DFT-LDA gives the 16-formula-unit anatase TiO$_{2}$ cell containing 1 substitutional La_Ti and 1 interstitial H_i (lowest arrangement found, stress-free, space group Pm, the ideal anatase cell's axes a ≤ b) (remark: the same calculation in r2SCAN+rVV10 missed its lab check) a soft-mode frequency along a of 74 cm-1, a soft-mode frequency along b of 255 cm-1, a soft-mode frequency along c of 329 cm-1, a soft-mode share of the ionic permittivity along a of 0.10, a soft-mode share of the ionic permittivity along b of 0.26 and a soft-mode share of the ionic permittivity along c of 0.12.

PBE0-D3(BJ) predicts that the gas-phase reaction W(NtBu)2(NEt2)2 → W(NtBu)2(NEt2) + NEt2 (remark: not checked against measurements) has a bond dissociation enthalpy at 298 K of 346.3 kJ/mol and a reaction entropy at 298 K and 1 bar of 213 J/(mol K).

hybrid DFT (HSE06) predicts that the $\mathrm{Nb_{Si}}$ defect in Si-I (charge -1, 2 unpaired electrons) (remark: from a small supercell, whose images affect the defect strongly) has an on-site force constant of Nb (in any direction) of 13.8 eV/Å².

LAK on r2SCAN geometries gives a Ga atom (bonded to 4 O; 3.67 Å from the defect) at interstitial H (charge -1; as a hydroxyl; nearest metals Ga at 2.4 Å, Zn at 2.6 Å, In at 3.0 Å, Ga at 3.1 Å and Zn at 3.3 Å) in a-In–Ga–Zn–O with cation ratio In:Ga:Zn = 1:3:2 (remark: such values missed their lab check; a learned potential made the glass; metals trap two of the electrons, and in HSE06 such forms are almost never as stable as charge +1; includes a lasting rearrangement of the glass) a quadrupole coupling C_Q of ⁷¹Ga of -15.3 MHz.

PBE0-D3(BJ)/SMD//B3LYP-D4 predicts that the aqueous cleavage of the Si-B bond of SiH2(OH)-BH3⁻ (a cluster model of boron-doped silicon) by HF (3 further explicit waters, etchant at 1 mol/L, direct path with no adduct) (remark: this method missed its lab check) has a Gibbs energy of the reactant complex relative to the separated reactants (25 °C) of 15.0 kJ/mol, a Gibbs energy of the first transition state relative to the separated reactants (H transfer, 25 °C) of 73.2 kJ/mol, a Gibbs energy of the intermediate relative to the separated reactants (with the bond whole, 25 °C) of 23.6 kJ/mol and a Gibbs energy of the product complex relative to the separated reactants (25 °C) of -76.4 kJ/mol.

DFT (PBEsol) gives wurtzite AlN with Dy on 16.7% of the cation sites (stress-free, one quasi-random Al40Dy8N48 cell, lowest unconstrained path found for polarization reversal in 48 formula units) (remark: not checked against measurements) a switching barrier of 63.6 meV per formula unit.

DFT (r2SCAN) predicts that a freestanding 1.23 nm (111) film of cubic CoSi$_{2}$ (space group Fm-3m) (12 atomic layers, both faces Si-terminated and cut 0.77 Å above the next Co layer) (remark: not checked against measurements) has an excess energy over the bulk crystal (0 K) of 0.215 eV/atom and an excess energy per nominal surface area (0 K) of 1.69 J/m².

DFT (r2SCAN) predicts that an In atom (bonded to 6 O; 2.74 Å from the defect) at interstitial H (charge +1; as a hydroxyl; nearest metals Zn at 2.2 Å, Zn at 2.3 Å, In at 2.7 Å, In at 2.7 Å and In at 2.8 Å) in a-In–Ga–Zn–O with cation ratio In:Ga:Zn = 4:1:1 (remark: such values missed their lab check, which had only other elements; a learned potential made the glass; includes a lasting rearrangement of the glass) has a quadrupole coupling C_Q of ¹¹⁵In of -198 MHz and a field-gradient asymmetry η of 0.58.

RPBE on rescaled r2SCAN geometries gives the Cl-F complex formed by replacing two Cu atoms with one Cl and one F in cubic Cu (space group Fm-3m) (108-site supercell) (remark: not checked against measurements; the two sharing one site, which wasn't tried, may be lower; only an order of magnitude, with no vibrational entropy) a log10 of the equilibrium pairing constant (the pairs' concentration over the product of the lone atoms', all per host atom, in dilute solution at 100 °C) of 8.9 and a log10 of the equilibrium pairing constant (the pairs' concentration over the product of the lone atoms', all per host atom, in dilute solution at 400 °C) of 4.8.

transition-state theory on ωB97M-V//PBE0-D3(BJ) gives the gas-phase reaction SeH(NH2) → Se + NH3 (remark: not checked against measurements; the products need a change of spin) a log10 of the high-pressure rate constant in s⁻¹ (200 °C) of -4.5, a log10 of the high-pressure rate constant in s⁻¹ (300 °C) of -1.4 and a log10 of the high-pressure rate constant in s⁻¹ (400 °C) of 0.8.

transition-state theory on rev-vdW-DF2//r2SCAN+rVV10 predicts that the etch step (*Ge)GeF3 + HF(g) → *GeH + GeF4(g) (HF breaking the last Ge-Ge back bond; once the site has reacted with 2 HF) on 2×1-reconstructed Si$_{0.5}$Ge$_{0.5}$(100) surface, one H per dimer atom (1.22 nm² cell) (remark: r2SCAN+rVV10 missed its lab check on barriers; a lower path may exist; one random arrangement of the alloy) has a log10 of the rate of crossing the barrier in s⁻¹ (from the gas at 1 Torr, per free site, 25 °C) of -24.4, a log10 of the rate of crossing the barrier in s⁻¹ (from the gas at 1 Torr, per free site, 250 °C) of -12.8, a log10 of the rate of crossing the barrier in s⁻¹ (from the gas at 1 Torr, per free site, 600 °C) of -6.6, a log10 of the rate constant of crossing the barrier in s⁻¹ (from the adsorbed state, 25 °C) of -20.7, a log10 of the rate constant of crossing the barrier in s⁻¹ (from the adsorbed state, 250 °C) of -6.7 and a log10 of the rate constant of crossing the barrier in s⁻¹ (from the adsorbed state, 600 °C) of 0.8.

PBEsol ΔSCF on HSE06 geometries gives a Zr atom (bonded to 7 O at 2.01 to 2.72 Å; 3.9 Å from the defect's centre; 1.6 Å into the amorphous ZrO2 from the interface) at interstitial H (charge +1; 1.6 Å into the amorphous Al2O3 from the interface) in a stack of amorphous ZrO2 on amorphous Al2O3 (remark: atoms' shifts narrowly missed their lab check; one small model of the interface) a core-level Zr 3d binding-energy shift (relative to the same atom without the defect) of 0.28 eV, an initial-state part of the Zr 3d shift (relative to the same atom without the defect) of 0.29 eV and a final-state (screening) part of the Zr 3d shift (relative to the same atom without the defect) of -0.01 eV.

harmonic transition-state theory on RPBE//rev-vdW-DF2 predicts that the reaction H2* + Br* → HBr* + H* on N-terminated ε-TaN(10-11) (remark: the barrier may be too low, as DFT didn't follow the whole path; a reactant or product has no intact minimum) has a log10 of the backward rate constant in s⁻¹ (300 °C, per site at unit coverages) of 2.8.

DFT-LDA gives zinc blende Al0.67Sc0.33N with In on 16.7% of the cation sites (stress-free, one quasi-random Al24Sc16In8N48 cell) (remark: not checked against measurements) an energy relative to the wurtzite phase of 86.8 meV per formula unit.

r2SCAN molecular dynamics gives a recoiling Mg atom in MgO (space group Fm-3m) (bonded to 6 O, 184-atom cell at 0 K, kicked along [-0.1 0.11 -1], 8° from pointing at a bonded neighbour, on a line that passes 0.3 Å from the O atom 2.1 Å ahead, one trajectory after a recoil of 97.2 eV) a distance of the struck atom from its site (at 3.25 fs) of 0.89 Å, a distance of the struck atom from its site (at 4.5 fs) of 1.18 Å, a distance of the struck atom from its site (at 6.9 fs) of 1.55 Å, a distance of the struck atom from its site (at 10.3 fs) of 1.83 Å, a distance of the struck atom from its site (at 15.1 fs) of 2.17 Å and a distance of the struck atom from its site (at 22.96 fs) of 2.64 Å.

ωB97M-V//ωB97X-D3(BJ) gives the gas-phase dissociative electron attachment e⁻ + ZrF4(NCMe) → ZrF3(NCMe)⁻ (rearranged) + F (NCMe: acetonitrile) (remark: not checked against measurements) a thermochemical threshold energy at 0 K of 4.22 eV.

r2SCAN-D4//ωB97X-D3(BJ) predicts that the gas-phase dissociative electron attachment e⁻ + SiH3(SMe) → SiH2(SMe)⁻ + H (remark: not checked against measurements) has a thermochemical threshold energy at 0 K of 2.07 eV.

rev-vdW-DF2 predicts that a substitutional Mn impurity at a lattice site 2.2 Å beneath the (110) surface of Ta (remark: a lower magnetic state may have been missed) has a height of Mn above the clean surface's top atoms of -2.26 Å, a displacement of Mn from the lattice site of 0.02 Å, a distance from Mn to the nearest Ta of 2.57 Å, a Bader charge of Mn of -0.51 e and a largest displacement of a host atom of 0.23 Å.

HSE06 on r2SCAN+rVV10 geometries gives Hf$_{0.5}$Zr$_{0.5}$O$_{2}$:(Sc,Ta) in the polar Pca2₁ phase, on 12.5% and 12.5% of cation sites respectively (stress-free, one quasi-random Hf12Zr12Sc4Ta4O64 cell, lowest unconstrained path found for polarization reversal in 32 formula units) (remark: the saddle is unconfirmed) a calculated band gap (at the transition state) of 5.15 eV.

HSE06 on r2SCAN geometries predicts that an O atom (neighbours Ga at 1.85 Å (which has 4 O), Zn at 1.99 Å (4 O), Zn at 2.06 Å (4 O), Zn at 2.40 Å (4 O); 2.82 Å from the defect) at an O vacancy (charge 0; the missing O was bonded to 2 Ga and 1 Zn; nearest metals Ga at 1.4 Å, Ga at 1.6 Å, Zn at 1.7 Å, Ga at 3.1 Å and Ga at 3.5 Å) in amorphous In-Ga-Zn oxide (In:Ga:Zn = 1:1:4) (remark: such values missed their lab check; a learned potential made the glass) has a quadrupole coupling C_Q of ¹⁷O of -3.48 MHz and a field-gradient asymmetry η of 0.85.

HSE06 + Boltzmann transport with a constant mean free path gives tetragonal Ni$_{2}$YSi$_{2}$ (space group I4/mmm) (r2SCAN structure) (remark: the same calculation in r2SCAN missed its lab check; the mean Hall coefficient's sign depends on the scattering that is assumed) an ordinary weak-field Hall coefficient at 295 K (negative if electron-like) (field along a) of 0.460 ×10⁻¹⁰ m³/C, an ordinary weak-field Hall coefficient at 295 K (negative if electron-like) (field along c) of -1.04 ×10⁻¹⁰ m³/C and an ordinary weak-field Hall coefficient at 295 K (negative if electron-like) (averaged over directions) of -0.040 ×10⁻¹⁰ m³/C.

PBE0-D3(BJ)//ωB97X-D3(BJ) predicts that the ligand-exchange pathway from TaF$_{5}$ + Si$_{2}$H$_{6}$ to TaHF$_{4}$ + SiH$_{3}$SiH$_{2}$F in the gas phase (remark: not checked against measurements) has a reaction enthalpy at 298 K of 57.4 kJ/mol.

r2SCAN+rVV10 gives a surface Zn atom (bonded to 3 O, and to O of the adsorbate; 1.2 Å below the adsorbate-free surface's top heavy atom) beside the adsorbed product of the step O-ZnEt* + H2O → O-Zn(OH)* + C2H6 (earlier: ZnEt2 binds at O-H and loses Et as C2H6) on hydroxylated (0001) surface of wurtzite ZnO with 5.6 bridging OH groups per nm² (coverage 0.92 per nm²) (remark: the slab has an unscreened polarization field; the product may have lower forms) a shortest bond length Zn-O of 1.98 Å, a longest bond length Zn-O of 2.02 Å and a bond length Zn-O (to the adsorbate) of 2.04 Å.

r2SCAN+rVV10 predicts that wurtzite GaN containing 33.3 at.% yttrium relative to total cations ((0001) film at +2% biaxial strain, one quasi-random Ga32Y16N48 cell) has a volume per cation site of 26.96 Å³, a c/a ratio of 1.496, a mean internal parameter u of 0.4002 and a mean in-plane stress (positive if tensile) of 4.6 GPa.

DFT (r2SCAN) predicts that Mn at the (11-21)[1-100] symmetric tilt grain boundary of hcp Ru (substituting on the most compressed Ru site, one solute atom per 0.84 nm²) (remark: this method missed its lab check) has a segregation energy from a substitutional site in bulk Ru (negative if bound) of -0.11 eV.

optB88-vdW//r2SCAN+rVV10 gives a full inhibitor layer of (dimethylamino)trimethylsilane (bound by SiMe3(NMe2) + H* → SiC3H9* + C2H7N) on amorphous HfO$_{2}$ with 6.7 OH/nm² (1.19 nm² cell, 2.5 molecules per nm²) (remark: r2SCAN+rVV10 missed its lab check on layers' densities and losses; one patch of a glass that a learned potential made; sensitive to the site) a mean reaction energy per molecule of -0.97 eV and a reaction energy of putting back the most weakly held molecule of -0.85 eV.

CCSD(T)//ωB97X-D3(BJ) predicts that the abstraction MoCl$_{4}$(g) + SiH$_{3}$(g) → MoCl$_{3}$(g) + SiH$_{3}$Cl(g) (remark: the same calculation in ωB97M-V missed its lab check on transition metals' reaction enthalpies) has a reaction enthalpy at 298 K of -129.4 kJ/mol.

LC-ωPBE-D3(BJ)/SMD//B3LYP-D4 predicts that the aqueous Si(SiH$_{3}$)$_{3}$-H + OH⁻ reaction (Si-H cleavage, Si cluster model) (3 further explicit waters, etchant at 1 mol/L, associative path) (remark: this method missed its lab check) has a Gibbs energy of the reactant complex relative to the separated reactants (25 °C) of 35.8 kJ/mol, a Gibbs energy of the first transition state relative to the separated reactants (Si-O forms, 25 °C) of 60.1 kJ/mol, a Gibbs energy of the intermediate relative to the separated reactants (adduct, 25 °C) of 50.4 kJ/mol, a Gibbs energy of the second transition state relative to the separated reactants (Si-H breaks and H transfer, 25 °C) of 79.0 kJ/mol and a Gibbs energy of the product complex relative to the separated reactants (25 °C) of -45.1 kJ/mol.

HSE06 (partly with r2SCAN force constants) + T-matrix and Boltzmann transport gives a vacancy on the O sublattice of beta-Ga$_{2}$O$_{3}$ (threefold (two octahedral Ga neighbors) O site, charge +2, no free-carrier scattering, 1e20 defects/cm³, averaged over directions) (remark: the same calculation in r2SCAN missed its lab check on dopants that give free carriers; the defect's scattering is probably a little low; probably a little high, from the phonon mesh; a lower structure may have been missed; this charge state may not be the stable one) a reduction of the lattice thermal conductivity at 300 K of 29 % and an added thermal resistivity at 300 K of 25 m K/kW.

r2SCAN+rVV10 gives the band of the Si-O stretch of OH bonded to Si (mixed with the motion of the slab's own bonds; the lower in wavenumber of 2 such; 11 modes per cell) on 4H-SiC(0001):OH (1 OH per top Si) (1.0 nm² cell) (remark: an idealized termination) a mean length of the stretching bonds of 1.654 Å and a Cartesian force constant between the bond's two atoms (along the bond) of 23.5 eV/Å².

B2GP-PLYP-D3(BJ)//ωB97X-D3(BJ) predicts that the gas-phase dissociative ionization e⁻ + SiH2(thf) → SiH(thf)⁺ + H + 2 e⁻ (thf: tetrahydrofuran) (remark: not checked against measurements) has a thermochemical threshold energy at 0 K of 8.79 eV.

RPBE//rev-vdW-DF2 gives the reaction AlClI3* → AlClI2* + I* on Al/Ir-terminated IrAl(110) (remark: a bond is so stretched that an adsorbate may be little more than its pieces; the saddle has no imaginary mode on a rigid slab; further bonds break past the saddle) an activation barrier from the adsorbed reactant of 0.02 eV.